First-principles data

alpha-GaN, N vacancy adjacent to B on the Ga site, charge +1, C3v symmetry, local vibrational mode: the 4th highest of 5, in a phonon gap by r²SCAN (remark: its lab check passed, but had no case like this) → harmonic wavenumber 425 cm-1, harmonic wavenumber (¹⁰B in place of ¹¹B at the defect's B) 430 cm-1
amorphous Si3N4 with 4.3 NH2 and 4.3 NH per nm², band of the Si-N stretch of NH2 bonded to Si (mixed with the wag of NH2 bonded to Si; the lower in wavenumber of 2 such; one mode per cell) at the reacting site before the step N-H* + SiMe3(NMe2) → N-SiMe3* + HNMe2, 1.2 nm² cell by r2SCAN+rVV10 (remark: such values missed their lab check in r2SCAN+rVV10; one small patch, and a learned potential made the glass) → harmonic wavenumber 772 cm-1
amorphous SiO2 surface model (OH coverage = 4.1 nm⁻²), band of the wag of CH2 bonded to two C (mixed with the wag of CH2 bonded to C and N; 2 modes per cell) at the reacting site after the step O-H* + SiMe3(NC4H8) → O-SiMe2(NC4H8)* + CH4, 1.5 nm² surface cell by r2SCAN+rVV10 (remark: such values missed their lab check in r2SCAN+rVV10; one small patch, and a learned potential made the glass; the product may have lower forms) → harmonic wavenumber (intensity-weighted mean) 1329 cm-1
hydroxylated α-Al2O3(0001) surface with 15.3 bridging OH groups per nm², band of the rock of CH2 bonded to C and Ru (mixed with the twist of CH2 bonded to C and Ru; rock of CH3 bonded to C; the highest in wavenumber of 3 such; one mode per cell) at the reacting site after the step Ru(dmbd)(CO)3 → Ru(dmbd)(CO)2* + CO (dmbd = 2,3-dimethylbutadiene), 1.4 nm² surface cell by rev-vdW-DF2 (remark: such values missed their lab check in r2SCAN+rVV10; the product may have lower forms) → harmonic wavenumber 1178 cm-1
H-terminated Ge(100)-(2×1) (one H per dimer atom), band of the skeletal bend at N bonded to two C and Ge (mixed with the skeletal bend at Ge bonded to three Ge and N; the higher in wavenumber of 2 such; one mode per cell) at the reacting site after the step Ge-H* + Hf(NEtMe)4 → Ge-NEtMe* + HfH(NEtMe)3, 1.3 nm² surface cell by rev-vdW-DF2 (remark: the product may have lower forms) → harmonic wavenumber 361 cm-1
monoclinic HfO2(001) after amination, bearing bridging NH2 at 3.8 nm⁻² and bridging OH at 3.8 nm⁻², band of the wag of NH2 bonded to two Hf (mixed with the twist of NH2 bonded to two Hf; 2 modes per cell) at the reacting site before the step N-H* + MoO2Cl2 → N-MoO2Cl* + HCl, 1.1 nm² surface cell by PBEsol (remark: such values missed their lab check in r2SCAN+rVV10) → harmonic wavenumber (intensity-weighted mean) 686 cm-1
H-terminated Si(100)-(2×1) (one H per dimer atom), band of the bend of CH bonded to two C (the 5th highest in wavenumber of 7 such; 2 modes per cell) at the reacting site after the step Si-H* + CoCp2 → Si-C5H5* + CoH(C5H5), 1.2 nm² surface cell by PBEsol (remark: the product may have lower forms) → harmonic wavenumber (intensity-weighted mean) 894 cm-1
Ru(0001) with 0.25 ML of O in hcp hollows, (2×2), band of the symmetric Ru-O stretch of O bonded to In and three Ru (mixed with the O-In stretch of In bonded to two C and O; one mode per cell) at the reacting site after the step InMe3 → InMe2* + Me*, 1.0 nm² surface cell by PBEsol (remark: such values missed their lab check in r2SCAN+rVV10; another conformer than in r2SCAN+rVV10; the product may have lower forms) → harmonic wavenumber 535 cm-1
clean (111) surface of iridium, band of the wag of NH2 bonded to two Ir (the lower in wavenumber of 2 such; one mode per cell) at the reacting site after the step N2H4 → NH2* + NH2* (N2H4 dissociates at its N-N bond), 1.0 nm² surface cell by r2SCAN+rVV10 (remark: such values missed their lab check in r2SCAN+rVV10; the product may have lower forms) → harmonic wavenumber 805 cm-1, harmonic wavenumber with D in place of H 625 cm-1
bare AlN(10-10) surface, band of the antisymmetric C-H stretch of CH3 bonded to N (mixed with the C-H stretch of CH3 bonded to N; the 2nd highest in wavenumber of 3 such; 7 modes per cell) at the reacting site after the step Hf(NMe2)4 → Hf(NMe2)3* + NMe2*, 0.9 nm² surface cell by PBEsol (remark: the product may have lower forms) → harmonic wavenumber (intensity-weighted mean) 2927 cm-1
cubic ZnS, H interstitial defect adjacent to Cl on the S site, charge 0, C2v symmetry, local vibrational mode: the 4th highest of 4, in a phonon gap by r²SCAN (remark: its lab check passed, but had no case like this) → harmonic wavenumber 244 cm-1, harmonic wavenumber (³⁷Cl in place of ³⁵Cl at the defect's Cl) 240 cm-1
zinc-blende InP, H interstitial defect adjacent to N on the P site, charge 0, C3v symmetry, local vibrational mode: the 3rd highest of 4, 2-fold degenerate by r²SCAN → harmonic wavenumber 438 cm-1, harmonic wavenumber (64-site cell, one k-point) 433 cm-1, harmonic wavenumber (D in place of the defect's H) 427 cm-1, harmonic wavenumber (¹⁵N in place of ¹⁴N at the defect's N) 425 cm-1